DFT results

| Crystal | Space group | Theory | Hole mass (along b) [m_e] | Hole mass (at 20° from the normal to the ab plane) [m_e] | Hole mass (at 20° from a) [m_e] |
|---|---|---|---|---|---|
| AuCr(SO4)2 | C2/m | r²SCAN+U | 7.1 | 8.3 | 24 |